First-principles data

r²SCAN gives Ca3Al2Ge3O12 in Ia-3d a distance to the convex hull of 0.0 meV/atom, a cohesive energy of 5.74 eV per atom and a density ρ of 4.36 g cm⁻³. As measured, it has a density of 4.37 g/cm³ (garnet, powder, buoyancy in n-octane).
r²SCAN+rVV10 gives ZnHgTe2 in Cm a mass-specific isochoric heat capacity at 298 K of 0.186 kJ/(kg K).
r²SCAN predicts that BaB2S3O13 in Pnma has a phonon free energy at 50 K of 107 meV/atom, a phonon free energy at 100 K of 105 meV/atom, a phonon free energy at 200 K of 98 meV/atom, a phonon free energy at 298 K of 84 meV/atom, a phonon free energy at 600 K of 16 meV/atom and a phonon free energy at 1000 K of -123 meV/atom.
r²SCAN gives SnNi4Zr in F-43m (remark: without LO-TO splitting) a highest Γ-point phonon frequency of 347 cm⁻¹.